H_i defect in amorphous In-Ga-Zn oxide, cation ratio In:Ga:Zn = 2:3:1, mean across sites by HSE06 (relaxed in HSE06) (remark: a learned potential made the glass; not checked against measurements) → lowest single-hop barrier for proton transfer to another O, charge +1 0.65 eV
diamond cubic Si [Fd-3m], Rh on Si's site by DD-RSH-CAM (remark: not converged with the cell's size; less sure for a partly filled d or f shell) → ε(0/-1) − E_v 0.96 eV, E_c − ε(0/-1) 0.13 eV [lab value: Si (Fd-3m): defect level below the conduction band = 0.33 eV (for Rh, acceptor, substitutional, hydrogenated sample), defect level below the conduction band = 0.31 eV (for Rh, acceptor, substitutional)]
gaseous Fe(NO)2, name: dinitrosyliron by binary-encounter-Bethe (BEB) theory on Hartree-Fock orbitals with an ωB97M-V threshold (remark: not checked against measurements; its ionization threshold is unsure; Hartree-Fock's electronic state may differ from DFT's; spin-contaminated) → total electron-impact ionization cross section at 70 eV 8.00 Å², total electron-impact ionization cross section at 100 eV 8.33 Å², total electron-impact ionization cross section at 200 eV 7.42 Å², total electron-impact ionization cross section at 500 eV 4.84 Å², total electron-impact ionization cross section at 1000 eV 3.08 Å²
borophosphosilicate glass (BPSG) with 3 B and 2 P atoms per 14 Si atoms (Si28B6P4O75 cell), reaction Si-O + NH3 → Si-NH2 + H-O of one molecule with one Si-O bond, 3 typical bonds, averaged by rev-vdW-DF2 on r²SCAN+rVV10 geometries (remark: barely checked against measurements; the glass is a bond-switching model; probably about 0.2 eV too low, to judge by coupled cluster on molecules; at some sites a higher saddle may lie on the way; at some sites it includes the molecule's move from another atom, where it may react more easily) → activation energy relative to the molecule's lowest-energy state next to the bond 2.17 eV
amorphous In-Ga-O with In:Ga = 3:1, O atom (bonded to 3 In at 2.14 to 2.18 Å), pristine, quenched model 2 by HSE06 on r²SCAN geometries (remark: such values missed their lab check; a learned potential made the glass; the sign means little, as η is near 1) → C_Q(¹⁷O) -3.84 MHz
wurtzite AlN alloyed with Mg and Zr at 16.7% and 16.7% of the cation sites, respectively, (0001) film, -1% epitaxial strain, one Al32Mg8Zr8N48 SQS supercell, single-domain state by LDA (remark: not checked against measurements) → piezoelectric coefficient e33 2.28 C/m2, piezoelectric coefficient e31 -0.77 C/m2, piezoelectric coefficient e15 -0.42 C/m2, e31,f -1.98 C/m2
amorphous indium gallium zinc oxide with an atomic ratio of In:Ga:Zn = 1:3:6, Zn atom (neighbours O at 1.93, 1.95, 2.03, 2.27 and 2.37 Å; nearest metal Zn at 2.99 Å; 3.49 Å from the defect) at an O vacancy (charge +1; the missing O was bonded to 1 In, 1 Ga and 2 Zn; nearest metals Ga at 1.8 Å, In at 2.0 Å, Zn at 2.1 Å, Zn at 2.1 Å and Zn at 3.5 Å) by r2SCAN (remark: not checked against measurements; a learned potential made the glass; the isotropic part lacks core polarization; this form is never the stable one in HSE06) → isotropic ⁶⁷Zn hyperfine coupling constant 15.4 MHz, principal ⁶⁷Zn hyperfine coupling constant of smallest magnitude 14.6 MHz, intermediate-magnitude principal component of the zinc-67 hyperfine interaction 14.8 MHz, ⁶⁷Zn hyperfine tensor eigenvalue of greatest magnitude 16.8 MHz
Al(CH3)2Cp adsorbed on Al-terminated θ-CuAl2(001) by optB88-vdW//rev-vdW-DF2 (remark: the same calculation in rev-vdW-DF2 missed its lab check on binding energies) → ΔG_ads (harmonic approximation, 200 °C, 10 Pa) 0.49 eV, ΔG_ads (harmonic approximation, 300 °C, 10 Pa) 0.81 eV, ΔG_ads (harmonic approximation, 400 °C, 10 Pa) 1.13 eV
[1-10] asymmetric tilt boundary Σ3(552)/(112) in BCC Mo by r²SCAN + Landauer transport (remark: this method missed its lab check; may not be converged) → specific resistance 0.875 fΩ m², electron reflection coefficient R (mean), (552) side incidence 50.9 %, electron reflection coefficient R (mean), (112) side incidence 51.4 %, Landauer G/A 0.5843 ×10¹⁵ S/m²
an extra Ru atom in amorphous Ta40W35Si25, relaxed from the largest voids, mean over sites by r2SCAN (remark: a learned potential made the glass) → q_Bader(Ru) at the lowest-barrier saddle point -1.23 e, volume of the Bader basin of Ru at the easiest hop's saddle 17.9 Å3, atomic magnetic moment of Ru at the saddle of the minimum-barrier hop 0.0 μB, shortest interatomic distance to Ru at the saddle point of the minimum-barrier jump 2.35 Å
amorphous In-Ga-Zn oxide (In:Ga:Zn = 4:2:3), Ga atom (bonded to 4 O; 3.61 Å from the defect) at an O vacancy holding two H (charge 0; as two H on metals; the missing O was bonded to 4 In; nearest metals In at 2.1 Å, In at 2.2 Å, In at 2.6 Å, In at 2.6 Å and In at 3.3 Å) by r2SCAN (remark: such values missed their lab check; a learned potential made the glass) → NQCC C_Q for Ga-71 -21.6 MHz, quadrupolar asymmetry parameter η_Q 0.54
gaseous MoCl2(PMe3)⁺, quartet, cation of: dichloro(trimethylphosphine)molybdenum by ωB97X-D3(BJ) → center–ligand internuclear distance R(Mo–Cl) 2.220 Å, distance between the molybdenum and phosphorus atoms 2.420 Å, ∠Cl–Mo–Cl 125 °, angle Cl-Mo-P 95 °